| formula | symmetry | functional | N K-edge linear dichroism [Mb] | BSE core-exciton binding energy of the first N K-edge peak [eV] |
|---|---|---|---|---|
| (NO2)BrF6 | R-3 | BSE on r2SCAN | 23.031 | 9.2 |
| Be2(NO2)F5 | C2, No. 5 | BSE on r2SCAN | 23.143 | 9.2 |
| (HF)3(NF3) | R3, No. 146 | BSE on r2SCAN | 15.389 | 9.6 |
| NH4F-III | - | BSE on r2SCAN | 0.000 | 1.3 |